Simulation summary

Task: estimate the PBE result for CoZrH3 (Cmcm).
Answer: density of states within about 0.4 eV of the Fermi level 0.453 states/eV per atom

Q: What does PBEsol give for a neutral In-on-Ga antisite (site 2 of 2) in InGa2AlSb4 (Pmm2) (32-atom cell, from the pure elements)?
A: The defect formation energy is 0.13 eV.

Q: What does r2SCAN+D3(BJ) give for a sheet of MgCl2 (Pmma) (2 layers)?
A: The electron affinity is 2.59 eV.

Task: estimate the vdW-DF-cx result for an atomically thin sheet of NbSSe (R3m) (thickness of 2 layers) (remark: doubtful).
Answer: work function 5.86 eV

Task: estimate the PBEsol result for the TiSi (010) surface (Cmmm) (thickness t = 16.5 Å).
Answer: density of states within about 0.2 eV of the Fermi level 0.646 states/eV per atom

Task: estimate the r²SCAN result for the GaInNAs (11-20) surface (R3m) (thickness t = 7.6 Å).
Answer: calculated band gap 0.77 eV

Q: What does r²SCAN give for the ScLa3Ge3 (11-20) surface (P-6m2) (thickness t = 7.0 Å)?
A: The density of states within about 0.2 eV of the Fermi level is 0.693 states/eV per atom.

Task: estimate the PBEsol result for BaBiO2Br (I4mm).
Answer: volume 22.1 Å³ per atom